Calculated properties

| crystal | symmetry | method | remark | net moment [μB/atom] |
|---|---|---|---|---|
| Mg4SiAs | Cmmm, #65 | r2SCAN | - | 0.00 |
| Pd2InSb | P4/mmm, #123 | PBEsol | - | 0.00 |
| KNaGa2BiSb7 | Pmn2_1, #31 | r2SCAN | - | 0.00 |
| CuNb2HS4 | Pmma | HSE06+D3 | - | 0.00 |
| CdSnS | Pmn2_1, #31 | r²SCAN+rVV10 | - | 0.00 |
| CaLaSe2 | P4/mmm, #123 | r2SCAN | - | 0.00 |
| TiSiTe | I4/mmm, #139 | optB86b-vdW | - | 0.00 |
| PtAl2V2Te7 | R3m | r²SCAN+D4 | - | 0.00 |
| Tl2PbBiIn3S8 | C2/m, #12 | r2SCAN | - | 0.00 |
| PrNi2Si2 | I4/mmm, #139 | r2SCAN | 4f moments left out | 0.00 |
| K13Sr6O6 | P4/mmm, #123 | r2SCAN | - | 0.00 |
| InIr2S4 | Fd-3m, #227 | r²SCAN+rVV10 | - | 0.00 |
| YTa3O6 | P-62m, #189 | r2SCAN | - | 0.00 |
| LiNbCoIn | F-43m, #216 | r2SCAN | - | 0.00 |
| FeZrTe | F-43m | r²SCAN+rVV10 | - | 0.00 |
| SbTeBr | Pnma, #62 | r²SCAN+D4 | - | 0.00 |